We ran DFT-HSE06 on a (001) slab of barium phosphide (Ba5P4) [Cmce, #64] (4.2 Å thick film) and found that its conduction band minimum below the vacuum level is 1.4 eV.